RuSi(100) covered by SiC2N4(100)
functional: r2SCAN+rVV10 with HSE06 band edges
VBO (SiC2N4 − RuSi): -1.50 eV
CBO (SiC2N4 − RuSi): 3.37 eV

BeSe(110) covered by CuCl(110)
functional: r2SCAN+rVV10 with dielectric-dependent hybrid r2SCAN band edges
remark: this method missed its lab check
VBO (CuCl − BeSe): -0.17 eV
CBO (CuCl − BeSe): -1.03 eV

As2Te3(100) covered by In6S7(101)
functional: r2SCAN+rVV10 with HSE06 band edges
VBO (In6S7 − As2Te3): 0.53 eV
CBO (In6S7 − As2Te3): 0.57 eV

ferroelectric orthorhombic HfO2(100) covered by BaSiF6(10-10)
functional: r2SCAN+rVV10 with HSE06 band edges
VBO (BaSiF6 − HfO2): -2.47 eV
CBO (BaSiF6 − HfO2): 1.81 eV

BeTe(100) covered by ZnGeAs2(100), coincidence cell 2
functional: r2SCAN+rVV10
remark: not checked against measurements
VBO (ZnGeAs2 − BeTe): 0.00 eV
CBO (ZnGeAs2 − BeTe): -1.43 eV

C2/c Nb2O5(001) on Pbcm CaNb2O4(011)
functional: r2SCAN+rVV10 with HSE06 band edges
VBO (Nb2O5 − CaNb2O4): -3.12 eV
CBO (Nb2O5 − CaNb2O4): -1.11 eV

AlP(110) covered by NaHF2(01-12)
functional: r2SCAN+rVV10 with HSE06 band edges
VBO (NaHF2 − AlP): -6.38 eV
CBO (NaHF2 − AlP): 0.76 eV

RbAlF4(001) covered by ScAlN2(010) [wurtzite (10-10)]
functional: r2SCAN+rVV10 with HSE06 band edges
VBO (ScAlN2 − RbAlF4): 4.38 eV
CBO (ScAlN2 − RbAlF4): -1.07 eV

In2O3(100) covered by ZrGeO4(001)
functional: r2SCAN+rVV10 with HSE06 band edges
VBO (ZrGeO4 − In2O3): -0.85 eV
CBO (ZrGeO4 − In2O3): 2.37 eV

ZnSnP2(110) covered by AlGaAs2(100) [zincblende (110)]
functional: r2SCAN+rVV10 with HSE06 band edges
remark: not checked against measurements
VBO (AlGaAs2 − ZnSnP2): 0.12 eV
CBO (AlGaAs2 − ZnSnP2): 0.15 eV

CuGaTe2(103) covered by AgGaSe2(103)
functional: r2SCAN+rVV10 with HSE06 band edges
remark: not checked against measurements
VBO (AgGaSe2 − CuGaTe2): -0.75 eV
CBO (AgGaSe2 − CuGaTe2): -0.56 eV

LaScO3(001) covered by cubic CdS(110)
functional: r2SCAN+rVV10 with HSE06 band edges
VBO (CdS − LaScO3): 0.82 eV
CBO (CdS − LaScO3): -2.91 eV